| Crystal | Symmetry | Theory | Magnetization M [Bohr magnetons per atom] |
|---|---|---|---|
| tetragonal NbBaLiS4 | #82 | PBE | 0.0 |
| cubic CrAcO3 | #221 | r²SCAN+U | 0.0 |
| orthorhombic FeMnRbF6 | #47 | r²SCAN+rVV10 | 0.0 |
| orthorhombic TiK2P2 | #72 | HSEsol | 0.0 |
| tetragonal BiLiSe2 | #141 | r²SCAN | 0.0 |
| rhombohedral Cr2Pb6O9 | #155 | r²SCAN | 0.0 |
| OsAl | Pm-3m | r²SCAN | 0.0 |
| trigonal BeMg2P2 | #156 | LAK | 0.0 |
| VMoBe4 | P63mc | r²SCAN | 0.0 |
| cubic AgNaCs2Cl6 | #225 | r²SCAN | 0.0 |
| RhBeB | F-43m | r²SCAN | 0.0 |
| monoclinic TiAgF6 | #14 | r²SCAN | 0.0 |
| cubic AlRuVNb | #216 | PBE | 0.7 |
| tetragonal CuF2 | #86 | r²SCAN+D4 | 0.0 |
| δ-AlO2H | #31 | r²SCAN+rVV10 | 0.0 |
| hexagonal Zn5Lu | #191 | r²SCAN | 0.0 |
| triclinic TiMg4Si3O12 | #1 | HSE06 | 0.0 |
| orthorhombic Ca2B3H12Cl | #20 | r²SCAN | 0.0 |
| NiV2O6 | P-3 | r²SCAN | 0.0 |
| orthorhombic Nb2Hg3Se4 | #44 | r²SCAN | 0.0 |
| tetragonal Li6NI2Cl | #87 | r²SCAN | 0.0 |
| cubic ZrBaO3 | - | r²SCAN | 0.0 |
| tetragonal Sn6Ir3Mg | #139 | r²SCAN | 0.0 |
| orthorhombic AlRh3Fe8 | #44 | r²SCAN | 2.1 |